We ran PBE on hexagonal CFNaO₃Zn (P-6m2) (at 2 GPa) and found that its conduction-band effective mass is 0.43 m_0.
When CsKMgTe2 (P-4m2) is calculated with LDA, the conduction-band effective mass is 0.28 m_0.
When monoclinic Mg₆Se₈SnZn (C2/m) (-3% biaxial strain in the (001) plane, other dimensions held) is calculated with PBE (remark: doubtful: the gap is so narrow that the bands may be inverted), the conduction-band effective mass is 0.28 m_0.
When InAlP2 (P-4m2) (-3% uniaxial strain along [001]) is calculated with GLLB-SC, the conduction-band effective mass is 0.29 m_0.